Simulation summary

Mn3GeTe4 (#121), lattice fixed to that of Cu3GeTe4 / HSE06 hybrid DFT / density of states within about 0.2 eV of the Fermi level: 0.347 states/eV per atom / spin polarisation near the Fermi level: -0.90 % / largest spin moment on one atom: 4.399 μB
PdPt4 (#12), under 8 GPa / vdW-DF-cx / density of states within about 0.2 eV of the Fermi level: 1.768 states/eV per atom